Simulation summary

| Formula | Symmetry | Case | Theory | Mean nearest-neighbour distance [angstrom] | Height difference between the highest and lowest nuclei in the film [angstrom] | Shortest nearest-neighbor distance [angstrom] |
|---|---|---|---|---|---|---|
| monoclinic HfTiN2 (100) | C2/m | 13.9 Å thin film | r2SCAN | 2.093 | 12.37 | 1.973 |